According to r2SCAN+rVV10, the magnesium cadmium zinc oxide MgCd<sub>2</sub>Zn<sub>3</sub>O<sub>6</sub> (space group R3, #146) has an energy relative to the composition-weighted average of MgZnO<sub>2</sub> and CdZnO<sub>2</sub> in their P3m1 forms of -4.460 meV/atom.
According to r2SCAN+rVV10, Mg2CdZn3O6 (space group R3) has an energy relative to the composition-weighted average of MgZnO<sub>2</sub> and CdZnO<sub>2</sub> in their P3m1 forms of -6.417 meV/atom.